Simulation summary

Compound, Space group, Method, Atomic volume [Å^3/atom]
Zr2Si2TeSe, P4mm, DFT-HSE06, 20.4